Q: What does transition-state theory on optB88-vdW//r²SCAN+rVV10 give for dimethylbis(methylcyclopentadienyl)hafnium adsorbed on bare Pt(111) surface (1.07 nm² supercell, gas pressure 10 Pa) (remark: not checked against measurements; a lower, reacted state exists; its electronic state is in doubt)?
A: The log10 of the equilibrium site occupancy (fraction of sites) by the intact molecule at 250 °C, neglecting reactions is 0.0.

Task: estimate the RPBE result for TiN (Fm-3m) (in shear on (111) along [-1-12], other stresses relaxed) (remark: not checked against measurements; in r2SCAN an instability sets in before the peak).
Answer: critical engineering shear strain at the stress peak 24.5 %

Task: estimate the ωB97M-V//ωB97X-D3(BJ) result for the gas-phase dissociation nPrOH → C2H5 + CH2OH (parent molecule: 1-propanol) (remark: not checked against measurements).
Answer: energy required to break the bond at T = 0 K 3.61 eV

Q: What does r²SCAN ΔSCF on r²SCAN+rVV10 geometries give for an N atom (in a molecule with no bond to the surface; bonded to 2 C and Si; accepting an H bond from O) of intact adsorbed trimethyl(pyrrolidino)silane on amorphous SiO2 with 4.1 OH groups/nm² (surface coverage 0.69 nm⁻²) (remark: its lab check passed, but had no case like this; one small patch, and a learned potential made the glass; the surface is metastable, as it has a lower form; at best metastable, as a reacted form is lower)?
A: The N 1s BE (vs. E_vac of the adsorbate-free surface, one-point calibration to experiment) is 404.23 eV.